Crystal	Symmetry	System	Theory	Result
Cd2Ge2N3Cl3	R3	-	SevenNet-0 (machine-learned potential)	bulk modulus K 60 GPa
ZnZrO2Se	P4/mmm	-	MACE-MPA-0 (machine-learned potential)	modulus of rigidity (Hill average) 35.04 GPa; Young's modulus (Voigt–Reuss–Hill average) 93.53 GPa; elastic stiffness coefficient c11 332.9 GPa; elastic stiffness coefficient c12 55.39 GPa; elastic stiffness coefficient c13 30.88 GPa; elastic stiffness coefficient c33 96.41 GPa
WC-type niobium nitride	P-6m2	under uniaxial strain of +1% in the [0001] direction	PBE	density of states within about 0.2 eV of the Fermi energy 0.109 states/eV per atom
monoclinic GeSiO4	P2_1	-	PBE	computed band gap Eg 4.01 eV
W3MoSe8	-	isolated sheet, at the lattice parameters of W3MoS8	PW91	valence band maximum below the vacuum level 5.06 eV
monoclinic Cs2AlGaS4	C2	biaxially strained by -2.4% in the (001) plane	r2SCAN	cell length a 7.338 Å; b-axis length 12.07 Å; c lattice constant 5.868 Å; ρ_calc 3.380 g/cm³; ⟨dNN⟩ 2.596 Å; d_min(Al–first shell) 2.256 Å
tetragonal SiTi	I-4m2	-	r2SCAN	density of states within about 0.2 eV of the Fermi energy 0.346 states/eV per atom; mean Fermi velocity ⟨vF⟩ 4.171 10⁵ m/s
cubic Sr2HfPbO6	Fm-3m	at a pressure of 4.5 GPa	optB88-vdW	directionally averaged hole effective mass (harmonic mean) 1.265 m_0